First-principles data

Formula, System, Method, Remark, "log10 k_fwd (k_fwd in s⁻¹, adsorbed reactant) at 250 °C"
"methylated amorphous SiO₂ as a model for SiOCH, with 2.8 Si–CH₃ nm⁻² and 1.4 OH nm⁻²", "reaction tBuCOOH → C5H10O2(CH3)* (in which the surface's Si-C bond parts, with what it took from the surface in brackets; tBuCOOH = pivalic acid), 10 Pa gas pressure, 1.45 nm² cell", transition-state theory on HSE06-D3(BJ)//r2SCAN+rVV10, r2SCAN+rVV10 missed its lab check on sticking probabilities; one patch of a glass that a learned potential made; the slab may have a lower form; with estimated vibrations, -20.6
a-Si₃N₄ with 4.3 NH₂/nm² and 4.3 NH/nm², "reaction N-H* + Ru(tmm)(CO)3 → N-Ru(CO)3(tmm·H)* (Ru(tmm)(CO)3 = tricarbonyl(trimethylenemethane)ruthenium) at a full inhibitor layer of methanesulfonic acid (bound by MeSO3H + NH2* → CH3SO3* + NH3; 3.4 per nm²), 10 Pa gas pressure, 1.16 nm² cell", transition-state theory on HSE06-D3(BJ)//r2SCAN+rVV10, "not checked against measurements; a higher saddle may lie on the way; from a constrained structure, not a true saddle; its edge-sharing tetrahedra may be unusually reactive; one patch of a glass that a learned potential made; the slab has a lower form; the true top may be higher; with estimated vibrations", -15.9
amorphous Al2O3 with 7.2 OH per nm², "reaction O-H* + MoCp2H2 → O-MoH2(C5H5)* + CpH (MoCp2H2 = bis(cyclopentadienyl)dihydridomolybdenum) at a full inhibitor layer of acetic acid (bound by AcOH + OH* → C2H3O2* + H2O; 5.4 per nm²), less one molecule per cell,, 1.11 nm² cell, gas at 10 Pa", transition-state theory on rev-vdW-DF2//r2SCAN+rVV10, not checked against measurements; a higher saddle may lie on the way; an unconfirmed saddle; one patch of a glass that a learned potential made; the reference layer relaxed to a lower form; the slab has a lower form; with estimated vibrations, -24.8
clean tungsten (110) surface, "reaction HfCpCl3 → C5H4Cl3Hf* + H* (by C-H scission; HfCpCl3 = trichloro(cyclopentadienyl)hafnium) at a full inhibitor layer of acetic acid (bound by AcOH → C2H3O2* + ½ H2; 7.4 per nm²), 10 Pa gas pressure, 1.48 nm² cell", transition-state theory on rev-vdW-DF2//r2SCAN+rVV10, "not checked against measurements; from a constrained structure, not a true saddle; the inhibitors move aside, over an unknown barrier; with estimated vibrations", -40.7
amorphous HfO2 with 6.7 OH per nm², "reaction GeH4 → GeH3* + H*, 1.19 nm² cell, gas at 10 Pa", transition-state theory on HSE06-D3(BJ)//r2SCAN+rVV10, r2SCAN+rVV10 missed its lab check on sticking probabilities; one patch of a glass that a learned potential made; with estimated vibrations, -2.6
clean ruthenium (0001) surface, "reaction [C6H13S]* + Ru(tmm)(CO)3 → [C6H13S]Ru(tmm)(CO)2* + CO (Ru(tmm)(CO)3 = tricarbonyl(trimethylenemethane)ruthenium) at a full inhibitor layer of hexanethiol (bound by HexSH → C6H13S* + ½ H2; 5.7 per nm²), less one molecule per cell,, 10 Pa gas pressure, 1.57 nm² cell", transition-state theory on rev-vdW-DF2//r2SCAN+rVV10, "not checked against measurements; from a constrained structure, not a true saddle; with estimated vibrations", -12.9